First-principles data

crystal  space group  method  result
Cs2Ac2HfSe6  C2/m  r2SCAN+rVV10  field gradient Vzz (Cs) -9.21 ×10²¹ V/m²; field gradient's asymmetry (Cs) 0.31; quadrupole coupling size (Cs) 0.764 MHz; highest NQR line (Cs) 0.162 MHz; field gradient Vzz (Ac) 13.9 ×10²¹ V/m²; field gradient's asymmetry (Ac) 0.08
MnFeSb  No. 62  r2SCAN  field gradient Vzz (Sb) -5.29 ×10²¹ V/m²; field gradient's asymmetry (Sb) 0.66; quadrupole coupling size (Sb) 69.5 MHz; highest NQR line (Sb) 19.4 MHz
AgAlSnS4  No. 82  r2SCAN  field gradient Vzz (Ag) 4.08 ×10²¹ V/m²; field gradient's asymmetry (Ag) 0.00; field gradient Vzz (Al) 0.81 ×10²¹ V/m²; field gradient's asymmetry (Al) 0.00; quadrupole coupling size (Al) 2.89 MHz; highest NQR line (Al) 0.866 MHz
MgZr5Sb3  No. 193  r2SCAN  field gradient Vzz (Mg) -1.26 ×10²¹ V/m²; field gradient's asymmetry (Mg) 0.00; quadrupole coupling size (Mg) 6.07 MHz; highest NQR line (Mg) 1.82 MHz; field gradient Vzz (Sb) -3.31 ×10²¹ V/m²; field gradient's asymmetry (Sb) 0.47